[SevenNet-l3i5 (machine-learned potential)] trigonal BaFeO6S [P312] (remark: without LO-TO splitting): top zone-centre optical mode = 695 cm^-1
[r²SCAN] hexagonal C2GeNb4Sb [P-6m2]: enthalpy of formation = -0.56 eV/atom
[AFQMC] tetragonal aluminium tetraoxycarbide [I-4]: cohesive energy (E_coh) = 6.132 eV/atom
[PET-MAD-S 1.6 (machine-learned potential)] orthorhombic CuTa [Pmmn] (remark: doubtful: it relaxed to a cell whose proportions differ from the given one's by over 8%): isotropic shear modulus μ (Hill approximation) = 51.51 GPa, modulus of elasticity (Hill average) = 140.1 GPa, Poisson's ratio (Hill) = 0.360, longitudinal wave velocity of the polycrystalline aggregate = 4.167 km s⁻¹, transverse acoustic velocity vT in polycrystalline form = 1.951 km s⁻¹, ΘD (elastic) = 265.2 K